Crystal	Case	Method	Remark	Cl–Si distance in the transition state, breaking bond [Å]	ν_imag of the transition state (magnitude, slab frozen) [cm⁻¹]	q_Bader(ads) at the TS [e]	ΔZPE‡ (forward) [eV]
elementary step SiH2Cl2* → SiH2Cl* + Cl* on the Si termination of NbSi2(10-12) at 16.9 nm⁻² Nb precoverage	in-plane cell area 1.53 nm²	rev-vdW-DF2	the layer has a lower arrangement that the search missed; the surface itself rearranges; the layer is metastable; further bonds break past the saddle	2.57	75	-1.32	-0.02